Li3N (No. 191) was studied in DFT (PBEsol) (remark: doubtful), where its mean clamped-ion dielectric constant equals 5.977.
In the lab, ZrO2 (baddeleyite, P21/c) shows a size of the birefringence of 0.07 (single crystal, at 589 nm). In the lab, ZrO2 (phase not stated) shows an electronic permittivity of 4.8 (refractive index squared) and a refractive index of 2.2 (at 633 nm). anatase-type ZrO2 (I41/amd) was studied in DFT-LDA, where its mean clamped-ion dielectric constant equals 4.475, its polarization-averaged long-wavelength refractive index equals 2.115 and its Δn (ne − no) equals -0.048.
Measurements on unstrained GaP (F-43m) find an electronic permittivity of 9.1 (optical dielectric constant). Measurements on unstrained GaP (zincblende, F-43m) find a refractive index of 3.45 (298 K). wurtzite GaP (No. 186) (+5.4% shear strain between [0001] and [11-20]) was studied in DFT (PBEsol) (remark: doubtful), where its mean clamped-ion dielectric constant equals 10.47 and its polarization-averaged long-wavelength refractive index equals 3.236.
Experimentally, unstrained LiH (NaCl type, Fm-3m) has an electronic permittivity of 3.6 (infrared reflectivity oscillator fit). Within DFT-LDA, rock-salt LiH (-3% biaxial strain in the (111) plane) is found to have a mean clamped-ion dielectric constant of 5.020.